Calculated properties

r2SCAN with a full core hole run on amorphous InGaZnO4 generated with a cooling rate of 3 K/ps, O atom (neighbours Ga at 1.80 Å (which has 4 O), Zn at 1.93 Å (4 O), In at 2.21 Å (6 O)), quenched sample #2, defects: none, rearranged to lower energy, broadening: 1 eV, energy calibration: measured ZnO peak (remark: such values missed their lab check; a learned potential made the glass) finished: O K-edge onset energy (σ = 0.25 Mb) = 532.03 eV, center of mass of the O K-edge XAS spectrum between 528 and 548 eV = 538.73 eV, position of the 1st of 3 absorption peaks at the O K edge = 533.8 eV, O K-edge photoabsorption peak location (no. 2 of 3) = 537.5 eV, hν at O K-edge XAS peak 3 of 3 = 546.6 eV